* zincblende BN, Mg_B center, charge +1, spin 1, about C3v symmetry, nucleus: B with 4 N at 1.51 to 1.58 Å, 1.51 Å from the atom with the most spin, mean of 3 alike: PBEsol on HSE06 geometries (remark: probably depends on the cell's size) isotropic ¹¹B hyperfine coupling a -3.46 MHz, axial ¹¹B hyperfine coupling b (A∥ = a + 2b) 0.33 MHz, quadrupole coupling eQVzz/h of ¹¹B -0.35 MHz, net spin on the atom (in its Voronoi cell) 0.001 electrons